DFT results

| crystal | space group | system | theory | remark | result |
|---|---|---|---|---|---|
| InAlP2 | Cm | - | DFT (r2SCAN) | - | low-frequency dielectric constant 10.9 |
| Sc8C2N3 (110) surface | C2/m | 11.0 Å slab | hybrid DFT (HSE06) | - | calculated electronic band gap 0.00 eV |
| Ba3Fe2SnO9 | P4/mmm | Zn substituting for Fe, 1 in 4 | r2SCAN+rVV10 | doubtful: it includes the strain energy of another functional's geometry | substitution energy 1.36 eV |
| TiNiAl5 | R3m | Hf substituting for Ti, 1 in 4 | DFT (r2SCAN) | - | density of states N(E) averaged over approximately E_F ± 0.4 eV 0.483 states/eV per atom |
| InAl3As3Bi | Cm | - | PET-MAD-S 1.6+D3(BJ) (machine-learned potential) | - | average volume per atom 26.1 Å³ per atom |
| WCrFe | Imma | - | DFT (r2SCAN) | - | density of states N(E) averaged over approximately E_F ± 0.4 eV 1.087 states/eV per atom |
| Sc4InSnC2 | P-6m2 | - | SevenNet-0 (machine-learned potential) | - | C44 27.89 GPa; VRH Poisson's ratio 0.338; polycrystalline longitudinal sound velocity 5.245 km/s; transverse acoustic velocity v_T in polycrystalline form 2.595 km/s; θ_D from elastic constants 326.9 K |
| RuPt2Ni2Al5 | P4mm | point defect Sn(Al) (site 2 of 5), 10% Sn-doped | SCAN | - | density of states N(E) averaged over approximately E_F ± 0.4 eV 0.369 states/eV per atom |
| Mg2SnZnO4 | Pm | point defect Sn(Mg)^0 (site 1 of 2), calculated in a cell of 32 atoms | hybrid DFT (HSE06) | - | calculated largest gap near E_F 1.645 eV; calculated gap between the highest occupied and lowest unoccupied levels 1.645 eV |
| NaBeP | P4/nmm | - | r2SCAN+D4 | - | average volume per atom 15.6 Å³ per atom |
| Mg2Sc3GaO8 | Cm | - | MS1 | - | calculated largest gap near E_F 4.049 eV; calculated gap between the highest occupied and lowest unoccupied levels 4.049 eV |
| Cs2MnFeC6N6 | I4/mmm | B substituting for C, 1 in 12 | rMS-RPBEl | - | density of states N(E) averaged over approximately E_F ± 0.4 eV 0.134 states/eV per atom; spin polarization near the Fermi level -90.97 %; total spin magnetic moment of the cell 3 μ_B; maximum spin magnetic moment on a single atom 1.658 μ_B |
| Te2Se | R3m | point defect Bi(Se), site fraction 1/16 | vdW-DF2 | - | calculated largest gap near E_F 0.312 eV; calculated gap between the highest occupied and lowest unoccupied levels 0.000 eV |
| TiCu2Al | Fm-3m | point defect Cd(Al), site fraction 1/8 | PBEsol+DMFT | - | maximum dynamically screened moment of a d shell in the paramagnetic state 0.155 μ_B; largest instantaneous d-electron local moment 1.676 μ_B |
| Mn2Fe4Ni | Imm2 | - | DFT (PBEsol) | doubtful: it relaxed to a cell whose proportions differ from the given one's by over 8% | magnetic moment 0.51 μB/atom |
| TiHf2TaSe8 | P2/m | vanadium substitutional on Hf (site 1 of 2), site fraction 1/4 | HSE06+D3(BJ) | - | total spin magnetic moment of the cell 1.454 μ_B; maximum spin magnetic moment on a single atom 1.860 μ_B |